DFT results

| crystal | symmetry | case | functional | remark | surface energy σ [J/m^2] |
|---|---|---|---|---|---|
| rock-salt PbTe | Fm-3m | (1 1 0) surface, 7.0-Å-thick slab | WC | doubtful: it includes the strain energy of another functional's geometry | 0.52 |
| IrNiGe2 | P2_1/m | (0 1 0) surface, 5.4-Å-thick slab | GGA-PBEsol | - | 1.80 |